Crystal; Space group; Functional; Remark; ΔHf [eV/atom]
Mg2SnPBr3; P4/mmm; LDA; -; -1.0
Pb2Sb2O5; P-3m1; PBEsol; doubtful: it includes the strain energy of another functional's geometry; -0.9
Ba3ZrSn2O9; P4/mmm; WC; doubtful: it includes the strain energy of another functional's geometry; -2.7
ordered Ga1.5Al0.5AsBi; Cm; r2SCAN; doubtful: it includes the strain energy of another functional's geometry; -0.2